DFT results

Compound  Space group  Case  Theory  Result
tetragonal ordered Hf<sub>0.5</sub>Zr<sub>0.5</sub>O<sub>2</sub>  P-4m2, tetragonal  (100) plane strained biaxially by +1.5%  DFT (r2SCAN)  calculated smallest direct gap 4.876 eV
SiSn  Cm  -  DFT (r2SCAN)  volume 26.8 Å³/atom
orthorhombic TaVCSn  Pmm2, orthorhombic  -  DFT (PBE)  energy of formation 0.74 eV/atom
orthorhombic TaNbO<sub>5</sub>  Pmn2<sub>1</sub>, orthorhombic  -  DFT (PBEsol)  volume 13.8 Å³/atom